Q: What does transition-state theory on HSE06-D3(BJ)//r2SCAN+rVV10 give for the reaction O-H* + HfI4 → O-HfI3* + HI on methylated amorphous SiO2 (a model of SiOCH), with 2.8 Si-CH3 and 1.4 OH per nm² (1.45 nm² cell, gas at 10 Pa) (remark: r2SCAN+rVV10 missed its lab check on sticking probabilities; one patch of a glass that a learned potential made; the slab may have a lower form)?
A: The E_a(from adsorbed state, 250 °C) in the Arrhenius rate law is 0.47 eV, the log10 of the surface reaction rate constant relative to the adsorbed state, k in s⁻¹, T = 250 °C is 8.0, the common logarithm of the rate coefficient for the reverse process (per second) at 250 °C is 7.4 and the log10 of the reactive sticking probability at 250 °C is 0.0.